## HfPtSe4 [No. 10]
PET-OMat-S+D3(BJ) (machine-learned potential) results
lowest zone-centre optic mode frequency (negative when imaginary): -59.24 cm-1

## NbP (niobium monophosphide) [No. 109], -2% biaxial strain in the (001) plane
PET-MAD-S 1.6 (machine-learned potential) results
lowest zone-centre optic mode frequency (negative when imaginary): 178.1 cm-1

## AgGeF6 [No. 2]
LDA results
remark: doubtful
lowest zone-centre optic mode frequency (negative when imaginary): 117.5 cm-1

## Y2InGaS6 [No. 187]
MACE-MPA-0 (machine-learned potential) results
lowest zone-centre optic mode frequency (negative when imaginary): -136.4 cm-1

## Cu2PtNi [No. 160]
MACE-MPA-0 (machine-learned potential) results
lowest zone-centre optic mode frequency (negative when imaginary): 67.40 cm-1

## TiAl [Cmmm], on the lattice of MoAl
rev-vdW-DF2 results
lowest zone-centre optic mode frequency (negative when imaginary): 124.1 cm-1

## SnGeO4 [Cmmm], +1.5% uniaxial strain along [100]
AM05 results
lowest zone-centre optic mode frequency (negative when imaginary): 74.55 cm-1

## ordered Sr0.5Ca0.5F2 [No. 166], +1.5% biaxial strain in the (0001) plane
PET-OMAD-S (machine-learned potential) results
lowest zone-centre optic mode frequency (negative when imaginary): 113.4 cm-1